Simulation summary

Calculations on La6P2SbAs3 (Cm) with PET-OMat-S (machine-learned potential) yield a ΔEf of -1.5 eV/atom.